Simulation summary

[r²SCAN-L] Ni4ZnO8 (space group R-3m, #166), Ir-for-Ni substitution (site 1 of 2), 1 in every 8 substituted (remark: not the ground state; doubtful): net spin magnetic moment per cell = 2.97 μB, largest local magnetic moment (spin contribution) = 1.549 μB
[r2SCAN] akimotoite (MgSiO3) (space group R-3, #148), Pt-for-Mg substitution, 1 in every 8 substituted: net spin magnetic moment per cell = 2 μB, largest local magnetic moment (spin contribution) = 1.274 μB
[PBEsol] VSe2, neutral vanadium-on-Se antisite in a sheet, supercell size: 36 atoms: net spin magnetic moment per cell = 4.903 μB, largest local magnetic moment (spin contribution) = 0.631 μB
[LDA] stibnite Sb2S3 (space group Pnma), Si substituting for Sb (3-fold site), 1 in 16: net spin magnetic moment per cell = 1 μB, largest local magnetic moment (spin contribution) = 0.532 μB
[HSE06] Ga2Al2BN5 (space group Imm2, #44), Si-for-N substitution (site 1 of 5), doped with 10% silicon (remark: doubtful): net spin magnetic moment per cell = 0.333 μB, largest local magnetic moment (spin contribution) = 0.142 μB
[PBEsol] Co3Se4O10Cl2 (space group C2/m, #12), neutral missing Se atom, supercell size: 38 atoms: net spin magnetic moment per cell = 18 μB, largest local magnetic moment (spin contribution) = 2.623 μB
[HSE06] Fe4Al3Ge (space group P4/mmm, #123) (remark: doubtful): net spin magnetic moment per cell = 7.296 μB
[HSE06] α-RbN3 (space group I4/mcm, #140), Ba-for-Rb substitution, 1 in every 8 substituted (remark: doubtful): net spin magnetic moment per cell = 0.250 μB, largest local magnetic moment (spin contribution) = 0.018 μB